Calculated properties

PBEsol on HSE06 geometries gives interstitial H (charge +1; 3.3 Å into the amorphous SiO2 from the interface; nearest its centre are H at 0.0 Å, O at 1.0 Å and Si at 2.3 Å) in a stack of amorphous Al2O3 on amorphous SiO2 (remark: atoms' shifts narrowly missed their lab check; one small model of the interface) a defect-induced initial-state O 1s CLS of a single atom at 3.2 Å from the centre of the defect of 0.72 eV, a defect-induced ΔEB(O 1s) (initial state, one atom 3.3 Å from the defect center, lower of 2 distinct values there) of 0.70 eV, an initial-state ΔBE(O 1s) due to the defect (single atom, higher ΔBE of 2 site types 3.3 Å from defect center) of 1.12 eV, a defect-induced chemical shift of the oxygen 1s binding energy (initial state, one atom, 3rd highest value among 3 environments at 3.4 Å from the defect centre) of 0.68 eV, an initial-state O 1s BE shift due to the defect for the atom with the 2nd highest of 3 distinct values 3.4 Å from its center of 1.19 eV and an initial-state O 1s core-level shift (CLS) in binding energy due to the defect for a single atom at 3.4 Å from its centre (highest in value of 3 inequivalent sites there) of 1.29 eV.

r²SCAN gives the Nb-Al compound NbAl3 (I4/mmm) (D0₂₂-type, [010] shear on (001), only the resolved shear stress nonzero) a strain normal to the shear plane at 21% shear strain of 3.4 %.

r²SCAN predicts that an O atom (bonded to 4 Zn; 2.41 Å from the defect) at an O vacancy (charge 0; the missing O was bonded to 1 Ga and 3 Zn; nearest metals Ga at 1.5 Å, Zn at 1.6 Å, Zn at 2.7 Å, Zn at 2.8 Å and Zn at 3.1 Å) in amorphous ternary oxide containing gallium and zinc in a mole ratio of 1 to 5 (remark: not checked against measurements; a learned potential made the glass; with the core hole its sign may differ) has an initial-state O 1s binding energy relative to the average for oxygen in the defect-free film of -0.33 eV and an initial-state contribution to the O 1s binding energy shift, referenced to the same atom with no defect present of 0.06 eV.

r2SCAN on r2SCAN+rVV10 geometries gives a surface Rh atom (bonded to 9 Rh, and to F of the adsorbate; level with the adsorbate-free surface's top heavy atom; one of 5 alike) beside the adsorbed product of the step WF6 → WF5* + F* on pristine Rh(111) (surface coverage 1.01 nm⁻²) (remark: the product may have lower forms) a ground-state q_Bader(Rh) of 0.13 e, an atoms-in-molecules (AIM) charge on Rh with the core vacancy present and its charge counted of -0.01 e and an initial-state ΔBE(Rh 3d5/2) range across like atoms (max − min) of 0.14 eV.

harmonic transition-state theory on RPBE//rev-vdW-DF2 gives the reaction CH2C(CH2)N* → CH2C(CH)N* + H* on Al/Cu-terminated η2-CuAl(001) (axes b < c < a) a 200 °C forward rate constant, log10(k/s⁻¹) of -7.7, a 300 °C forward rate constant, log10(k/s⁻¹) of -4.1 and a 400 °C forward rate constant, log10(k/s⁻¹) of -1.5.

PBE0-D3(BJ) on r2SCAN+rVV10 geometries predicts that the reaction Hf-N + H2 → Hf-H + H-N of one molecule with one Hf-N bond in amorphous Hf2Si2O5N2 network (at a 2.22 Å scissile bond chosen as representative, where the attacked hafnium has 3 O and 4 N ligands and the leaving nitrogen binds 4 Hf, its other bonds at 94°, 112° and 113° to this one) (remark: barely checked against measurements; a learned potential made the glass; other bonds change too; probably about 0.2 eV too low, to judge by coupled cluster on molecules; the search is unsure in glasses with a metal; the attacked bond doesn't fully break; includes a lasting rearrangement of the glass) has a TS energy (relative to the isolated molecule and bare glass) of 1.44 eV.

TASK on r2SCAN geometries predicts that R3m InGaZnO4 with 11.1% of the In atoms replaced by La (1.4×10²¹ cm⁻³) (Ga and Zn ordered into separate layers, periodic impurities in the neutral charge state, lattice vectors from r2SCAN before doping, SOC off) (remark: not checked against measurements) has a conduction-band velocity normalised to the undoped value, after correction for supercell folding, at the energy to which one electron per dopant would fill the band of 1.01, a retained spectral weight (unfolded conduction band, at the level for 1 electron/dopant) of 94 %, a projection of the conduction band onto La atoms at the Fermi energy for one electron per dopant atom of 0.4 % and a host CB weight on the substitution site before doping (at EF for one electron per dopant) of 2.8 %.

r²SCAN gives an unsupported 0.73-nm-thick nanosheet with (001) faces, made of zirconium silicide (ZrSi2) (Cmcm) (thickness of 4 atomic planes) a relaxed interlayer distance between layers 1 and 2 from the top of 1.760 Å, a relaxed interlayer distance between layers 2 and 3 from the top of 1.920 Å and a relaxed interlayer distance between layers 3 and 4 from the top of 1.760 Å.

r²SCAN gives an In atom (bonded to 5 O; 3.01 Å from the defect) at interstitial H (charge -1; as a hydroxyl; nearest metals Zn at 2.5 Å, Zn at 2.7 Å, In at 2.7 Å, In at 3.0 Å and In at 3.0 Å) in amorphous ternary oxide containing indium and zinc in a mole ratio of 2 to 1 (remark: such values missed their lab check, which had only other elements; a learned potential made the glass; the structure isn't a minimum in HSE06; it may ionize in a larger cell; metals trap two of the electrons, and in HSE06 such forms are almost never as stable as charge +1; includes a lasting rearrangement of the glass; the sign means little, as η is near 1) a C_Q (e²qQ/h) of ¹¹⁵In of 165 MHz and a quadrupole asymmetry parameter η of 0.99.

RPBE on rescaled r2SCAN geometries predicts that interstitial fluorine diffusion in zirconium carbide (ZrC) (Fm-3m) (at the energy minimum F displaces one C atom and sits on its lattice site) (remark: not checked against measurements; reaching this path from the most stable site may cost more) has a migration energy for three-dimensional diffusion excluding zero-point energy of 3.27 eV and an activation energy for three-dimensional migration including r2SCAN zero-point energy of 3.29 eV.

G0W0@ωB97X-D3(BJ)//ωB97X-D3(BJ) gives gaseous SbMe (name: methylantimony) (remark: not checked against measurements) an ionization energy of occupied level 1, counted from the highest, degenerate levels grouped of 8.3 eV, an ionization energy of occupied level 2, counted from the highest, degenerate levels grouped of 9.9 eV, an ionization energy of occupied level 3, counted from the highest, degenerate levels grouped of 10.5 eV, an ionization energy of occupied level 4, counted from the highest, degenerate levels grouped of 14.4 eV, an ionization energy of occupied level 5, counted from the highest, degenerate levels grouped of 15.3 eV and an ionization energy of occupied level 6, counted from the highest, degenerate levels grouped of 16.8 eV.

HSE06 on r2SCAN geometries gives a Zn atom (neighbours O at 1.90 and 1.93 Å; nearest metal Zn at 2.59 Å; 2.83 Å from the defect) at an O vacancy holding one H (charge 0; as H on metal; the missing O was bonded to 1 Ga and 3 Zn; nearest metals Ga at 2.0 Å, Zn at 2.0 Å, Zn at 2.5 Å, Zn at 2.5 Å and Zn at 2.8 Å) in amorphous ternary oxide containing gallium and zinc in a mole ratio of 1 to 2 (remark: not checked against measurements; a learned potential made the glass; the isotropic part lacks core polarization; this form is never the stable one in HSE06) an isotropic ⁶⁷Zn hyperfine coupling constant of 379 MHz, a ⁶⁷Zn hyperfine coupling Axx (smallest-magnitude principal value) of 367 MHz, a principal value of A(⁶⁷Zn) with the second-largest magnitude of 371 MHz and a ⁶⁷Zn hyperfine coupling Azz (largest-magnitude principal value) of 400 MHz.

PW6B95-D3(BJ)//ωB97X-D3(BJ) gives the Mo(N(CH3)2)3(SiH3) + SiH3N(CH3)2 product channel of the gas-phase Mo(N(CH3)2)4 + Si2H6 reaction (remark: not checked against measurements) an activation enthalpy ΔH‡ at 298 K for the singlet pathway from isolated reactants of 46.4 kJ/mol.

HSE predicts that the Cu_{Ga}–Si_{As} complex in gallium arsenide (GaAs) (ground-state configuration in each charge state) has a formation energy relative to the unstrained crystal at -1.5% hydrostatic volume strain, charge -1, Fermi energy at the valence band edge of -46 meV, a formation energy relative to the unstrained crystal at +1.5% hydrostatic volume strain, charge -1, Fermi energy at the valence band edge of 41 meV, a ΔEf at -2% biaxial strain in the (001) plane, lowest-energy defect orientation, q = -1, EF = E_VBM of -226 meV, a ΔEf at +2% biaxial strain in the (001) plane, lowest-energy defect orientation, q = -1, EF = E_VBM of -134 meV, a change in defect formation energy at -1% strain under uniaxial stress along [110] for charge state -1, most favorable orientation, Fermi level at the VBM of -137 meV and a change in defect formation energy at +1% strain under uniaxial stress along [110] for charge state -1, most favorable orientation, Fermi level at the VBM of -62 meV.

PBEsol on HSE06 geometries predicts that the Be_{Al}–Ge_{Al} complex in aluminum nitride (AlN) (charge -1, spin 1/2, about Cs symmetry, nucleus: Al with 4 N at 1.89 to 1.91 Å, 2.94 Å from the atom with the most spin, mean of 2 alike, the higher in isotropic coupling's size of 2 such) (remark: this charge is never the stable one) has a quadrupole coupling constant CQ(²⁷Al) of -1.92 MHz and a spin density integrated over the atom's Voronoi cell of 0.027 electrons.

DD-PBE0 on HSE06 geometries gives Ba on Hf's site next to Ti on Hf's site in monoclinic HfO2 (P21/c) (charge -1, spin 1/2, about C1 symmetry, nucleus: O with 1 Ti at 1.85 Å, 1 O at 2.04 Å, 1 Hf at 2.12 Å and 1 Ba at 2.51 Å, 2.04 Å from the atom with the most spin) (remark: this charge is never the stable one) an a_iso(¹⁷O) of -72.0 MHz, a ¹⁷O anisotropic HFCC A_aniso (A∥ = A_iso + 2A_aniso) of -59.2 MHz, a ¹⁷O quadrupole coupling constant of -4.83 MHz and a spin density integrated over the atom's Voronoi cell of 0.359 electrons.